Simulation summary

We ran r2SCAN meta-GGA on B-doped Si(001) with +1.5% applied strain in Sb ambient (Δμ_Sb = −0.46 eV) and found that its γ is 0.761 J/m^2, its clearing chemical potential is -1.11 eV, its separation from the nearest phase boundary is 0.63 eV and its ΔE$_{seg}$ is 0.0729 eV.